Simulation summary

## Ir2O2F3, (001) film, about 11 Å thick (on the ordered crystal's own axes), with Br for the outermost F
GAM results
magnetic moment per atom: 0.06 μB/atom

## MgSe2TeZn2 (Imm2)
HSE06 results
length of lattice vector a: 4.179 Å
b: 12.68 Å
c: 5.930 Å

## NiO6Sr2U (Fm-3m)
HISS results
largest on-site spin moment: 1.719 Bohr magnetons

## AgAu5 (Amm2), neutral point defect H_i, periodic cell with 36 atoms
PBEsol results
near-Fermi-level density of states (DOS, window half-width ≈ 0.4 eV): 0.290 states/eV per atom

## Mo2O9Zn3 (P21/m)
HSE06 results
computed widest DOS gap near the Fermi level E_F: 4.794 eV
computed energy of the lowest unoccupied state relative to the highest occupied state: 4.794 eV

## CaSbSr (I4/mmm)
HSE06 results
computed band gap: 0.64 eV

## H2O13Ti6 (C2/m), neutral point defect V_Ti (site 3 of 3), periodic cell with 42 atoms
PBEsol results
remark: doubtful: two programs disagree under PBEsol
net μ_spin per cell: 2 Bohr magnetons
largest on-site spin moment: 0.445 Bohr magnetons

## Co2MoTi3 (P4/mmm)
MACE-MPA-0 (machine-learned potential) results
mean atomic volume: 14.1 Å^3/atom

## CCdN2 (R-3m)
vdW-DF-cx results
computed widest DOS gap near the Fermi level E_F: 2.329 eV
computed energy of the lowest unoccupied state relative to the highest occupied state: 2.329 eV

## ordered InP0.75As0.25 (11-20) (P3m1), 6.3-Å-thick slab
PBEsol results
ionization potential (IP): 5.44 eV

## Ba2O6RuSc (Fm-3m), neutral point defect V_O, periodic cell with 30 atoms
HSE06 results
remark: not the ground state
computed widest DOS gap near the Fermi level E_F: 0.846 eV
computed energy of the lowest unoccupied state relative to the highest occupied state: 0.000 eV
net μ_spin per cell: 9 Bohr magnetons
largest on-site spin moment: 2.467 Bohr magnetons

## Cd2P4SiSn (1 0 0) (I-4), 14.4-Å-thick slab
HSE06 results
ionization potential (IP): 5.32 eV